Calculated properties

RuAl (Pm-3m), strained along the (100) plane normal, no lateral cell relaxation / r²SCAN (remark: run without spin, though a magnetic state lies lower at the highest stress; past the first instability in r2SCAN) / separation of the neighboring ruthenium atoms pulled apart most under tensile loading to 18% strain: 3.518 angstrom / separation of the neighboring ruthenium atoms pulled apart most under tensile loading to 21% strain: 3.607 angstrom / separation of the neighboring ruthenium atoms pulled apart most under tensile loading to 24% strain: 3.696 angstrom / separation of the neighboring ruthenium atoms pulled apart most under tensile loading to 27% strain: 3.786 angstrom / separation of the neighboring ruthenium atoms pulled apart most under tensile loading to 30% strain: 3.875 angstrom